PBEsol ΔSCF on r2SCAN+rVV10 geometries run on OH-terminated amorphous HfO₂ (6.7 OH nm⁻²), surface Hf atom (bonded to 6 O, and to Cl of the adsorbate; 1.3 Å below the adsorbate-free surface's top heavy atom) beside reacted SiH3Cl (split into SiH3 (on O) and Cl (on Hf)), adsorbed at a surface density of 0.84 × 10¹⁴ per cm² (remark: its lab check passed, but had no case like this; one small patch, and a learned potential made the glass; other products may be lower; less sure for a transition metal in a compound) finished: Hf 4f7/2 relative binding energy (substrate line set to zero) = 0.80 eV